Computed values

Q: What does RPBE//rev-vdW-DF2 give for breakdown of Al(CH$_3$)$_3$I already adsorbed on Al/Sc-terminated Al$_3$Sc(111) into Al(CH$_3$)$_2$I* and CH$_3$* (remark: an adsorbate has partly split; no saddle, as the path falls straight to the products)?
A: The energy barrier of the proposed pathway from the adsorbed reactant is 0.51 eV.

Q: What does RPBE//rev-vdW-DF2 give for the reaction Al(CH3)2(Cp)* → Al(CH3)2* + (Cp)* on Al/Ni-terminated NiAl(110) (remark: no saddle was found on the path; the reactant is unbound in this method, so this means little)?
A: The energy barrier of the proposed pathway from the adsorbed reactant is 0.00 eV.

Task: estimate the rev-vdW-DF2 result for the surface reaction Zn(C$_2$H$_5$)$_2$F_ads → Zn(C$_2$H$_5$)$_2$_ads + F_ads on single-crystal Mo(110) (remark: this method missed its lab check; a bond is so stretched that an adsorbate may be little more than its pieces; the path may not begin at the reactant's pose; no saddle was found on the path).
Answer: energy barrier of the proposed pathway from the adsorbed reactant 0.00 eV

Q: What does optB88-vdW//rev-vdW-DF2 give for the reaction MoH2(Cp)* → MoH2* + (Cp)* on Mo/N-terminated β-Mo2N(001) (remark: the same calculation in rev-vdW-DF2 missed its lab check; no saddle, and the path may rise further)?
A: The energy barrier of the proposed pathway from the adsorbed reactant is 1.24 eV.

Q: What does rev-vdW-DF2 give for the reaction Al(CH3CH(CH2)CH3)3* → Al(CH3CH(CH2)CH3)2* + CH3CH(CH2)CH3* on Al-terminated θ-CuAl2(001) precovered with 2.7 CH3CH(CH2)CH3 per nm² (cell cross-section 1.83 nm^2) (remark: this method missed its lab check on clean surfaces' barriers; the layer rearranges into a higher form than its reference, and a lower one may exist; it may split as it lands; the search may have missed a lower arrangement of the layer; no saddle, as the path falls straight to the products)?
A: The energy barrier of the proposed pathway from the adsorbed reactant is 0.22 eV.

Q: What does RPBE//rev-vdW-DF2 give for the reaction Al(CH3CH(CH2)CH3)Cl* → AlCl* + CH3CH(CH2)CH3* on Al-terminated Al3Ta(110) (remark: no saddle, and the path may rise further)?
A: The energy barrier of the proposed pathway from the adsorbed reactant is 0.66 eV.

Q: What does rev-vdW-DF2 give for the reaction Mo((CH3)3CN)(N(CH3)2)* → Mo((CH3)3CN)* + N(CH3)2* on Si-terminated hexagonal MoSi2(10-11) (remark: this method missed its lab check; the surface itself rearranges; no saddle, and the path may rise further)?
A: The energy barrier of the proposed pathway from the adsorbed reactant is 0.66 eV.

Task: estimate the r²SCAN+rVV10//rev-vdW-DF2 result for Al(C$_2$H$_5$)(CH$_3$)* dissociation to Al(C$_2$H$_5$)* + CH$_3$* on Al$_3$Ti(110)-Al (remark: the same calculation in rev-vdW-DF2 missed its lab check; no saddle, as the path falls straight to the products; the top lies below the separated reactants or products).
Answer: energy barrier of the proposed pathway from the adsorbed reactant 0.01 eV

Q: What does optB88-vdW//rev-vdW-DF2 give for the reaction Ru(chd)(CO)2* → Ru(CO)2* + chd* on Al-terminated RuAl(100) (chd: 1,3-cyclohexadiene) (remark: the same calculation in rev-vdW-DF2 missed its lab check; no saddle was found on the path)?
A: The energy barrier of the proposed pathway from the adsorbed reactant is 0.62 eV.

Q: What does RPBE//rev-vdW-DF2 give for the elementary step *O$_3$ → *O$_2$ + *O on Ir(111) in the presence of 1.2 adsorbed MeCp per nm² (cell cross-section 1.61 nm^2) (remark: an adsorbed state may be short-lived; it may split as it lands; no saddle, as the path falls straight to the products)?
A: The energy barrier of the proposed pathway from the adsorbed reactant is 0.05 eV.

Q: What does rev-vdW-DF2 give for the reaction Al(CH3CH(CH2)CH3)3Br* → Al(CH3CH(CH2)CH3)2Br* + CH3CH(CH2)CH3* on Al-terminated γ-TiAl(110) (remark: this method missed its lab check; no saddle was found on the path)?
A: The energy barrier of the proposed pathway from the adsorbed reactant is 0.45 eV.

Task: estimate the r²SCAN+rVV10//rev-vdW-DF2 result for the surface reaction Zn(C$_2$H$_5$)F_ads → Zn(C$_2$H$_5$)_ads + F_ads on single-crystal W(110) (remark: the same calculation in rev-vdW-DF2 missed its lab check; an adsorbate has partly split; no saddle, as the path falls straight to the products; the top lies below the separated reactants or products).
Answer: energy barrier of the proposed pathway from the adsorbed reactant -0.02 eV

Q: What does optB88-vdW//rev-vdW-DF2 give for NbF$_3$(ads) → NbF$_2$(ads) + F(ads) on Si-terminated NbSi$_2$(10$\bar{1}$2) (remark: the same calculation in rev-vdW-DF2 missed its lab check; the surface itself rearranges; no saddle, as the path falls straight to the products)?
A: The energy barrier of the proposed pathway from the adsorbed reactant is 0.12 eV.

Task: estimate the r²SCAN+rVV10//rev-vdW-DF2 result for the reaction Si2H6* → SiH3SiH2* + H* on Ni/Si-terminated NiSi(111) precovered with 1.9 acac per nm² (1.54 nm² cell, acac: acetylacetonate) (remark: the same calculation in rev-vdW-DF2 missed its lab check on clean surfaces' barriers; getting through the layer probably has a higher barrier; no saddle, as the path falls straight to the products).
Answer: energy barrier of the proposed pathway from the adsorbed reactant 0.02 eV, E$_{max}$(proposed path) − E(separately adsorbed products) 1.26 eV and highest energy on the proposed pathway, relative to the vapour-phase reactant -0.43 eV

Task: estimate the rev-vdW-DF2 result for RhCl(CO)$_2$* → Rh(CO)$_2$* + Cl* on Rh(111) precovered with 6.0 Cl/nm² (cell cross-section 1.01 nm^2) (remark: this method missed its lab check on clean surfaces' barriers; an adsorbed state may be short-lived; no saddle, and the path may rise further).
Answer: energy barrier of the proposed pathway from the adsorbed reactant 2.16 eV

Task: estimate the RPBE//rev-vdW-DF2 result for SiClI$_2$_ads → SiI$_2$_ads + Cl_ads on silicon-terminated tetragonal WSi$_2$(112) (remark: no saddle was found on the path).
Answer: energy barrier of the proposed pathway from the adsorbed reactant 0.49 eV